Calculated properties

crystal	space group	system	method	electron affinity (EA) [eV]
rock-salt RbF	Fm-3m	(001) surface, 14.4 Å film	HSE06@PBE	0.68